Computed values

A (11-1)-oriented surface of monoclinic InPO4·2H2O (a half-occupied layer of H termination above H (out of O2H), 2 O (out of O2H), a half-occupied layer of H and 3 O) was studied in r²SCAN, where its filled surface states above valence top equals 0.91 eV, its empty surface states below conduction bottom equals 0.16 eV and its tensile surface stress averaged over directions equals 1.0 N/m.
Within r²SCAN, a (0001)-oriented surface of AlO6ScTe [P-31c] (a half-occupied layer of Sc termination above 3 O) is found to have a filled surface states above valence top of 0.73 eV and a tensile surface stress averaged over directions of -5.9 N/m.
A (11-1)-oriented surface of Al2(SO4)(OH)3Cl·6H2O [C2/c] (O (out of OH2) termination above H, 2 H (out of OH2) and H) was studied in r2SCAN+rVV10, where its filled surface states above valence top equals 0.87 eV and its tensile surface stress averaged over directions equals 0.8 N/m.
Within r²SCAN, a (10-11)-oriented surface of chromium(III) carbodiimide [R-3c] (N termination above CN) is found to have a filled surface states above valence top of 0.76 eV, an empty surface states below conduction bottom of 0.27 eV and a tensile surface stress averaged over directions of -0.2 N/m.